DFT results

When the etch step (*O)3Zr(OH) + HCl(g) → (*O)3ZrCl + H2O(g) (HCl replacing OH; Zr in place of the reacting Si atom) on α-cristobalite SiO2(101) with 4.9 single silanols per nm² (1.63 nm² cell) is calculated with HSE06-D3(BJ)//r²SCAN+rVV10 with a CCSD(T) cluster correction (remark: not checked against measurements; a lower adsorbed state, with the proton already passed, may exist), the reactant adsorption energy (negative if bound) is -0.35 eV.
When the etch step (*Si)3SiBr + HBr(g) → (*Si)2SiBr2 + *SiH (HBr breaking the Si-Si back bond) on Si(111) with every top Si atom bearing a single Br (1.15 nm² cell) is calculated with r²SCAN+rVV10 (remark: not checked against measurements), the adsorption energy before reaction (negative if bound) is -0.19 eV and the ΔE_rxn (separated reactants → product) is 2.42 eV.